HSE06 gives Rh₅Zn₄Si (110) (P4/mmm, No. 123) (6.2 Å film) (remark: doubtful: it includes the strain energy of another functional's geometry) a specific surface energy of 1.8 J m-2.